Simulation summary

When a bismuth-for-silicon substitution (BiSi) in orthorhombic disilicon dinitride oxide (Si₂N₂O) in Cmc2₁, no. 36 (overall spin moment 0 μB when the defect charge is -1, 1 μB when it is -2) is calculated with HISS (remark: it has rearranged away from the named sites; one charge is never the lowest (negative U)), the mass-weighted lattice relaxation ΔQ between the -1 and -2 charge states is 6.41 amu^½ Å and the maximum atomic displacement between charge states -1 and -2 is 0.40 Å. We ran LAK on r²SCAN geometries on a Ga atom (neighbours O at 1.88, 1.90, 1.95 and 2.18 Å; H at 1.68 Å; nearest metal In at 3.14 Å; 1.68 Å from the defect) at interstitial H (charge -1; as H on metal; nearest metals Ga at 1.7 Å, In at 1.9 Å, Ga at 3.0 Å, In at 3.2 Å and In at 3.4 Å) in amorphous In-Ga oxide (In:Ga = 2:1) (remark: such values missed their lab check; a learned potential made the glass; the structure isn't a minimum in HSE06; usually not the lowest form at this charge) and found that its C_Q (e²qQ/h) of ⁷¹Ga is 27.7 MHz and its asymmetry ηQ of the quadrupole coupling tensor is 0.80. When a pair made of a scandium-for-hafnium substitution and an interstitial copper atom (Sc_Hf–Cuᵢ) in monoclinic hafnium(IV) oxide (net magnetization 0 μB (q = 0), 1 μB (q = -1), metastable geometry for q = 0) is calculated with HISS (remark: one charge is never the lowest (negative U); from an extrapolated curve; such values missed their lab check), the energy released on relaxing charge state -1 from the equilibrium geometry of charge state 0 to its own is 1.14 eV and the Huang–Rhys factor on the q = -1 potential energy surface, starting from the q = 0 structure is 33. We ran RPBE + harmonic transition-state theory on rescaled rev-vdW-DF2 geometries and vibrations on N migration toward the interior of RuAl at its Al/Ru-terminated (110) facet (1.3 N atoms per nm², from the lowest-energy adsorption site to the lowest-energy subsurface site at depth ≤ 2.15 Å) (remark: not checked against measurements) and found that its log10 k (k in s⁻¹) at 200 °C is -4.4, its log10 k (k in s⁻¹) at 300 °C is -1.4 and its log10 k (k in s⁻¹) at 400 °C is 0.7. We ran transition-state theory on RPBE//r²SCAN+rVV10 on the ligand transfer F* + HCl → Cl* + HF, which hands Cl to a top Hf atom (originally bonded to 6 F) on HfOF₂ in amorphous form (cell area 1.39 nm²) (remark: r2SCAN+rVV10 missed its lab check on barriers; one site of one small amorphous model; the barrier may be largely the molecule's release from another site) and found that its log10 of the pseudo-first-order rate constant in s⁻¹ per free site, from the gas at 1 Torr and 150 °C is -3.8, its log10 of the pseudo-first-order rate constant in s⁻¹ per free site, from the gas at 1 Torr and 250 °C is -2.6 and its log10 of the pseudo-first-order rate constant in s⁻¹ per free site, from the gas at 1 Torr and 350 °C is -1.8. We ran DFT-r2SCAN on the 11 O atoms (those within 4 Å of the defect) at an O vacancy (charge +2; the missing O was bonded to 1 Ga and 3 Zn; nearest metals Zn at 2.3 Å, Zn at 2.5 Å, Zn at 2.6 Å, Ga at 2.8 Å and Zn at 3.2 Å) in amorphous In-Ga-Zn oxide (In:Ga:Zn = 1:3:6) (remark: not checked against measurements; a learned potential made the glass; includes a lasting rearrangement of the glass; without the cell's charged background, about 0.2 eV higher per unit of positive charge) and found that its mean O 1s binding energy shift in the initial-state approximation, relative to the same atoms without the defect is 0.21 eV. When a surface Ta atom (bonded to 5 N, and to N of the adsorbate; 0.5 Å below the adsorbate-free surface's top heavy atom) beside intact adsorbed N2 on bare cubic TaN(100), distorted (coverage 0.65 per nm²) is calculated with r²SCAN ΔSCF on r²SCAN+rVV10 geometries (remark: its lab check passed, but had no case like this; the thin slab distorts; the surface is metastable, as it has a lower form; the slab is probably too thin, so it may be 0.4 eV off), the XPS chemical shift of Ta 4f7/2 from the substrate component is -0.22 eV, the initial-state contribution to the Ta 4f7/2 core-level shift relative to the substrate peak is -0.41 eV and the screening component of the substrate-referenced tantalum 4f7/2 binding-energy shift is 0.19 eV. We ran DFT-r2SCAN on Cl at the Rh/SiO₂ coincidence phase boundary, (111) plane of Rh against the O-terminated (0001) plane of α-quartz SiO₂ (most stable interstitial site that displaces no host atom, one solute atom per 0.81 nm², matched at 13:4 surface cells, rotated by 13.9°, SiO2 strained by -1.5% and -1.5%) (remark: not checked against measurements; an idealized interface, with no sites tried inside the SiO2; a lower, rearranged form isn't counted) and found that its segregation energy ΔE_seg from a bulk Rh substitutional site (negative if bound) is -2.44 eV. When a pair made of an aluminum substitutional and a sulfur substitutional (AlSi–SSi) in diamond cubic elemental silicon in Fd3̄m, no. 227 (overall spin moment 0 μB when the defect charge is +1, 1 μB when it is 0) is calculated with DFT-r2SCAN (remark: such values missed their lab check), the FWHM at 0 K of the luminescence from electron capture by a centre of charge +1 is 0.04 eV and the free-to-bound emission linewidth at 0 K (hole capture in charge state 0) is 0.16 eV. When the etch step HF(g) → F (on 1 Ti) + H (on 1 O), with the surface's Ti-F formed (HF splitting its H-F bond, starting over Ti and O) on fluorinated anatase TiO₂ (001) surface bearing 4.7 terminal F/nm² (cell area 1.28 nm²) is calculated with RPBE//r²SCAN+rVV10 (remark: not checked against measurements; other bonds change too), the E(lowest product found) − E(separated reactants) for the same dissociation (product bonding may differ from the equation) is -0.31 eV. When the ligand transfer F* + AlCl(CH3)2 → CH3* + AlFCl(CH3), which hands CH3 to a top Ba atom (originally bonded to 7 F) on BaF₂(111) (cell area 1.48 nm²) is calculated with HSE06-D3(BJ)//r²SCAN+rVV10 (remark: not checked against measurements), the E_ads of the reactant prior to reaction (more negative = stronger binding) is -2.26 eV, the net reaction energy including product desorption, relative to the separated reactants is 1.15 eV, the final-state energy before desorption, relative to the separated reactants is -1.26 eV and the product desorption energy is 2.42 eV. When the reaction Rh(EtCp)(cod)* → Rh(cyclo[CCH2CH2CHCHCH2CH2CH])(EtCp)* + H* on Rh(211) precovered with 11.2 H per nm² (1.78 nm² cell, cod: 1,5-cyclooctadiene) is calculated with rev-vdW-DF2 (remark: this method missed its lab check on clean surfaces' barriers; the barrier may be too high, as the path starts above the reactants' lowest state), the energy of the activated complex relative to the reactant in the gas phase is -1.60 eV and the ΔEa,app (covered − clean), with gas-phase reference states is 1.17 eV. We ran HISS on a Si vacancy near the interface of Al2O3 on Si(001) (3.0 Å into the Si from interface 2, the lower (001) face of Si against Al2O3, at a site bonded to 4 Si) (remark: one site in one model; includes a wider rearrangement of the stack; the same calculation in HSE06 missed its lab check) and found that its trap energy ET − EV for the -1/-2 transition, referenced to the Si valence band is 1.17 eV. We ran RPBE on rescaled r²SCAN geometries on cleavage through a sheet of S on Cu sites in the (100) plane of Cu in Fm-3m (3.92 S per nm² or 1 per 4 primitive cells of the plane, neutral cell, cut between atomic planes 1.79 Å apart) (remark: not checked against measurements) and found that its change in rigid work of separation per S atom relative to the pure crystal is -1.13 eV, its maximum traction under rigid separation (estimated at the r2SCAN peak-traction opening) is 13.6 GPa and its relative change in cohesive strength vs. the pure crystal (estimated at the r2SCAN peak-stress separation) is -25.4 %. We ran DD-r²SCAN on a pair made of a calcium-for-yttrium substitution and a hafnium-for-yttrium substitution (CaY–HfY) in cubic yttrium sesquioxide (lowest-energy configuration for each charge state) (remark: not checked against measurements) and found that its algebraically smallest eigenvalue of Pij, the elastic dipole tensor, in the 0 charge state (positive if the crystal expands) is -7.6 eV, its middle principal value of the elastic dipole tensor Pij at q = 0 (positive = expands the crystal) is -6.1 eV and its largest eigenvalue of the defect force-dipole tensor at charge 0 (positive when the defect expands the lattice) is -4.1 eV. When Mg→Rh substitution (Mg in place of Rh) at the Σ3 (111)[11̄0] symmetric tilt GB in CsCl-structure RhAl (substituted for the most compressed Rh atom, one solute atom per 0.61 nm² of grain boundary) is calculated with DFT-r2SCAN (remark: not checked against measurements; the solute relaxes over 1 Å off that site), the impurity segregation energy with respect to a substitutional lattice site in bulk RhAl (negative if bound) is -1.44 eV.